{"compound": "ScTi2SnC", "space_group": "P4/mmm", "method": "r²SCAN", "g(EF) [per eV per atom]": 0.60}
{"compound": "Th2CoNi", "space_group": "P21/m", "method": "r²SCAN", "cell volume per atom [Å³ per atom]": 21.1}
{"compound": "Ta2CrMn8Al", "space_group": "Cm", "method": "r²SCAN", "bulk modulus K [GPa]": 84}
{"compound": "PdAu2F8", "space_group": "P21/c", "method": "r²SCAN shifted to the HSE06 gap", "zero-frequency electronic refractive index": 1.84, "ε_inf": 3.39, "refractive index at 589 nm": 1.91, "long-wavelength birefringence": 0.326, "Δn(589 nm)": 0.380, "νd": 14}
{"compound": "NbOsTe4", "space_group": "Pmn21", "method": "r²SCAN+rVV10", "mean Bader basin volume V_Bader of Os [Å^3]": 18.7, "mean Bader basin volume V_Bader of Nb [Å^3]": 14.5, "mean Bader basin volume V_Bader of Te [Å^3]": 30.8}
{"compound": "PtHBr", "space_group": "Ama2", "method": "r²SCAN+rVV10", "mean Bader basin volume V_Bader of Pt [Å^3]": 20.6, "mean Bader basin volume V_Bader of H [Å^3]": 3.9, "mean Bader basin volume V_Bader of Br [Å^3]": 28.9}
{"compound": "PdBr3F", "space_group": "C2/m", "method": "r²SCAN", "unscreened free-carrier plasma energy ħω_p [eV]": 3.66, "lowest unscreened intraband plasma energy over electric-field directions [eV]": 1.42, "lowest plasmon energy [eV]": 5.89, "percentage of solar radiation absorbed by an opaque slab [%]": 59, "visible light transmittance of a 10 nm film [%]": 62, "width of the hyperbolic frequency range [eV]": 0.91}
{"compound": "Cr4VTe8", "space_group": "P-3m1", "method": "r²SCAN+rVV10", "maximum ρλ over the transport axes [×10⁻¹⁶ Ω m²]": 54.1, "transport spin polarization [%]": -5}